DFT results

Calculations on the reaction N-H* + HfCp(NMe2)3 → N-Hf(C5H5)(NMe2)2* + HNMe2 (HfCp(NMe2)3 = (cyclopentadienyl)tris(dimethylamido)hafnium) at a full inhibitor layer of 1,2,4-triazole (bound by triazole + NH2* → C2H2N3* + NH3; 3.4 per nm²) on amorphous Si3N4 with surface densities of 4.3 NH2 and 4.3 NH per nm² (1.16 nm² cell) with ωB97M-V//r²SCAN+rVV10 (remark: not checked against measurements; its edge-sharing tetrahedra may be unusually reactive; one patch of a glass that a learned potential made; the separated products may be too high; the slab has a lower form) yield a reaction energy (from the separated reactants to the separated products) of -0.51 eV. With RPBE//rev-vdW-DF2, we obtain for the reaction CH3C(CH2)C(CH3)CHO* + O* → CH3C(CH)C(CH3)CHO* + OH* on Ru(10-15) (remark: not checked against measurements) a reaction energy (each species adsorbed separately) of 1.05 eV. Calculations on the step BBr* + H* → HBr* + B* on the (321) facet of Mo with rev-vdW-DF2 (remark: not checked against measurements) yield a reaction energy (each species adsorbed separately) of 1.74 eV. With RPBE//rev-vdW-DF2, we obtain for the reaction of Pt(CH2CHCH2)* with H* to form Pt* and CH3CHCH2* on Si-terminated PtSi(011) (cell with b < a < c) (remark: this method puts whole depositions too far uphill) a reaction energy (each species adsorbed separately) of 0.26 eV. With RPBE//rev-vdW-DF2, we obtain for AlHCl2(ads) → AlHCl(ads) + Cl(ads) on the W(110) surface (remark: this method puts whole depositions too far uphill) a reaction energy (each species adsorbed separately) of -0.36 eV. Calculations on the etch step Br2(g) → 2 Br (each on 1 Ni) (Br2 breaking its Br-Br bond) on unpassivated NiO(100) surface (1.38 nm² cell) with RPBE//r²SCAN+rVV10 (remark: not checked against measurements; a structure isn't fully relaxed; its electronic state is in doubt; no Hubbard U) yield a reaction energy (from the separated reactants to the product) of -0.93 eV. With rev-vdW-DF2, we obtain for the reaction Ir(CH2CHCH2)(CO)3* → Ir(CH2CCH2)(CO)3* + H* on Si-terminated IrSi(011) (axes b < a < c) (remark: this method puts whole depositions too far uphill) a reaction energy (each species adsorbed separately) of -0.35 eV. With rev-vdW-DF2//r²SCAN+rVV10, we obtain for the etch step (*Si)3SiCl + HCl(g) → (*Si)2SiCl2 + *SiH (HCl breaking the Si-Si back bond) on Si(111) whose top-layer Si atoms each carry one H (1.15 nm² cell) (remark: not checked against measurements; other bonds change too) a reaction energy (from the separated reactants to the product) of 0.25 eV. Calculations on the reaction MoO2* → MoO* + O* on Si-terminated hexagonal MoSi2(10-11) with optB88-vdW//rev-vdW-DF2 (remark: this method puts whole depositions too far uphill) yield a reaction energy (each species adsorbed separately) of 0.35 eV. With rev-vdW-DF2, we obtain for CH3COH(ads) → CH2COH(ads) + H(ads) on the Rh(111) surface (remark: not checked against measurements) a reaction energy (each species adsorbed separately) of -0.14 eV. With RPBE//rev-vdW-DF2, we obtain for CH2C(C)CH* dissociation to CH2CC* + CH* on RuAl(100)-Al (remark: not checked against measurements) a reaction energy (each species adsorbed separately) of 0.10 eV. Calculations on HN(CH3)2(ads) → CH3NHCH2(ads) + H(ads) on the Cu(111) surface with optB88-vdW//rev-vdW-DF2 (remark: not checked against measurements) yield a reaction energy (each species adsorbed separately) of 0.92 eV. Calculations on the reaction [C2H2N3]* + Mo(CO)6 → [C2H2N3]Mo(CO)5* + CO at a full inhibitor layer of 1,2,4-triazole (bound by triazole + OH* → C2H2N3* + H2O; 3.4 per nm²) on a-SiO2 slab with 4.1 surface OH per nm² (1.45 nm² cell) with rev-vdW-DF2//r²SCAN+rVV10 (remark: not checked against measurements; one patch of a glass that a learned potential made; the slab has a lower form) yield a reaction energy (from the separated reactants to the adsorbed products) of 0.08 eV and a reaction energy (from the separated reactants to the separated products) of 0.25 eV. With RPBE//rev-vdW-DF2, we obtain for the reaction iPr-amd* → CH3CH(CH2)NC(CH3)NCH(CH3)CH3* + H* on Al-terminated θ-CuAl2(001) (iPr-amd: N,N'-diisopropylacetamidinate) (remark: not checked against measurements) a reaction energy (each species adsorbed separately) of 0.27 eV. With optB88-vdW//r²SCAN+rVV10, we obtain for the reaction O-H* + benzaldehyde → O-(benzaldehyde·H)* on a-Al2O3 slab with 7.2 surface OH per nm² (1.11 nm² cell) (remark: not checked against measurements; one patch of a glass that a learned potential made; other bonds change too; the path is probably at a poor site; the slab has a lower form) a reaction energy (from the separated reactants to the adsorbed products, with the surface annealed) of -0.94 eV. Calculations on the reaction Cl* + H* → HCl(g) (recombinative desorption) at neighbouring atoms of two dimers in one row (Ge-Cl and Ge-H) on H-terminated Si0.5Ge0.5(001)-(2×1) apart from the reaction site, pseudomorphically strained to Si (−2.0%) (2.36 nm² cell) with r²SCAN+rVV10 (remark: not checked against measurements; a state with two lone dangling bonds may have a lower, spin-polarized form; one random arrangement of the alloy) yield a reaction energy (to the separated products) of 2.44 eV, a reaction energy (to the adsorbed products, before desorption) of 2.18 eV and a desorption energy of the gaseous product of 0.26 eV. With PBE0-D3(BJ) on r²SCAN+rVV10 geometries, we obtain for the reaction Si-O + HCl → Si-Cl + H-O of one molecule with one Si-O bond in amorphous silicon oxycarbide with 9% C and no H (modelled as Si42C10O64) (at one 1.65 Å bond picked for a low transition state, with the attacked Si bonded to 3 O and 1 C, and the leaving O to 2 Si at an angle of 92° to the bond) (remark: the same calculation in r2SCAN+rVV10 missed its lab check on reaction energies; the glass is a bond-switching model) a reaction energy (from the free gas and the empty glass, negative if favourable) of -0.39 eV. Calculations on Cl atom transfer from adsorbed SiCl3OH to the Si-terminated Mo3Si(110) surface, leaving SiCl2OH* with r²SCAN+rVV10//rev-vdW-DF2 (remark: not checked against measurements) yield a reaction energy (each species adsorbed separately) of -0.72 eV. With rev-vdW-DF2, we obtain for Hf(NH)Br2* → HfNBr2* + H* on Hf/N-terminated HfN(100) (remark: this method puts whole depositions too far uphill; the program warned about an electronic state) a reaction energy (each species adsorbed separately) of 0.05 eV. With rev-vdW-DF2, we obtain for the reaction Si2* → 2 Si* on Ni/Si-terminated NiSi(111) (remark: not checked against measurements; an adsorbate's atoms are at most weakly bonded to each other) a reaction energy (each species adsorbed separately) of -0.51 eV. With rev-vdW-DF2, we obtain for the dissociation of adsorbed TiF into adsorbed Ti and adsorbed F on the Si-terminated (111) surface of C54 TiSi2 (remark: this method puts whole depositions too far uphill) a reaction energy (each species adsorbed separately) of 1.02 eV. With RPBE//rev-vdW-DF2, we obtain for the conversion of adsorbed Ir(acac)2 and adsorbed O to adsorbed Ir(CH3C(O)CC(CH3)O)(acac) and adsorbed OH on Ir(111) (acac: acetylacetonate) (remark: this method puts whole depositions too far uphill) a reaction energy (each species adsorbed separately) of -0.36 eV. Calculations on the elementary step Al(C2H5)Br2* → AlBr2* + C2H5* on Al3Sc(111) with mixed Al/Sc termination with optB88-vdW//rev-vdW-DF2 (remark: this method puts whole depositions too far uphill) yield a reaction energy (each species adsorbed separately) of 0.41 eV. Calculations on the reaction HfCl3* → HfCl2* + Cl* (further dissociation; following HfCl4 → HfCl3* + Cl*; the grafted Hf is bonded to three O of the surface) on clean anatase TiO2(101) surface (1.16 nm² cell) with RPBE//r²SCAN+rVV10 (remark: not checked against measurements) yield a reaction energy of 0.17 eV and a reaction energy (to the product, at the best site found) of -0.08 eV. With r²SCAN on r²SCAN+rVV10 geometries, we obtain for the reaction Zn-O + H2O → Zn-OH + H-O of one molecule with one Zn-O bond in vitreous InGaZnO4 (at one 2.05 Å bond picked for a low transition state, with the attacked Zn bonded to 4 O, and the leaving O to 2 Ga and 2 Zn at angles of 99°, 113° and 126° to the bond) (remark: the same calculation in r2SCAN+rVV10 missed its lab check on reaction energies; a learned potential made the glass; other bonds change too; the search is unsure in glasses with a metal) a reaction energy (from the free gas and the empty glass, negative if favourable) of -0.17 eV. With r²SCAN+rVV10, we obtain for the ligand transfer F* + SiCl4 → Cl* + SiFCl3, which hands Cl to the added Al atom (originally bonded to 5 F; already with 2 Cl in place of as many F) on α-AlF3(01-12) + 1 AlF3 (1.92 nm² cell) (remark: not checked against measurements; other bonds change too) a reaction energy (from the separated reactants to the adsorbed products, before desorption) of -0.74 eV. With RPBE//rev-vdW-DF2, we obtain for the reaction Ti(N(CH3)2)* → Ti(CH3NCH2)* + H* on Si/Ti-terminated Ti5Si3(0001) (remark: this method puts whole depositions too far uphill; the program warned about an electronic state; its magnetic state may differ from rev-vdW-DF2's) a reaction energy (each species adsorbed separately) of -1.38 eV. With r²SCAN+rVV10//rev-vdW-DF2, we obtain for PF2* → PF* + F* on Al/Co-terminated CoAl(110) (remark: not checked against measurements; the slab's lower magnetic state isn't used) a reaction energy (each species adsorbed separately) of -0.05 eV. Calculations on the reaction C4H7O2* + H* → C3H8 + CO2* at a full inhibitor layer of butanoic acid (bound by nPrCOOH + OH* → C4H7O2* + H2O; 5.0 per nm²) on a-HfO2 slab with 6.7 surface OH per nm² (1.19 nm² cell) with optB88-vdW//r²SCAN+rVV10 (remark: r2SCAN+rVV10 missed its lab check on layers' densities and losses; a product that is written as adsorbed lies loose; one patch of a glass that a learned potential made; other bonds change too) yield a reaction energy (to the adsorbed products) of 1.15 eV, a reaction energy (to the separated products) of 1.75 eV and a desorption energy of the gaseous product of 0.60 eV. Calculations on the reaction Ta(NH)Cl3* → TaNCl3* + H* on N-terminated ε-TaN(10-11) with optB88-vdW//rev-vdW-DF2 (remark: this method puts whole depositions too far uphill) yield a reaction energy (each species adsorbed separately) of -1.01 eV. With RPBE//rev-vdW-DF2, we obtain for H atom transfer from adsorbed SiH3F to the Si-terminated CoSi2(111) surface, leaving SiH2F* (remark: not checked against measurements) a reaction energy (each species adsorbed separately) of -0.81 eV. Calculations on dissociation of adsorbed SiHCH3 into adsorbed SiCH3 and an adsorbed H atom on Ni-terminated δ-Ni2Si(100) (axes b < a < c) with optB88-vdW//rev-vdW-DF2 (remark: not checked against measurements) yield a reaction energy (each species adsorbed separately) of 0.08 eV.